Formula	Method	Remark	Result
amorphous 47.5ZrO$_2$–13Al$_2$O$_3$–20.3HfO$_2$–19.2SiO$_2$ (mol%)	r2SCAN with HSE06's shift	a learned potential made the glass	calculated Tauc gap 5.46 eV; refractive index at 633 nm 1.962
amorphous Al$_{0.91}$Hf$_{0.09}$O$_{0.678}$N$_{0.578}$	r2SCAN with HSE06's shift	a learned potential made the glass	calculated Tauc gap 4.33 eV; refractive index at 633 nm 1.934
amorphous Si$_{0.43}$La$_{0.35}$Ta$_{0.22}$O$_{1.092}$N$_{0.562}$	hybrid DFT (HSE06)	a learned potential made the glass	calculated gap with tail states 3.78 eV
amorphous Nb93Si7 oxide	r2SCAN+rVV10	a learned potential made the glass	mean coordination of the cations 5.38; mean bond length 1.928 Å; formation energy -2.84 eV/atom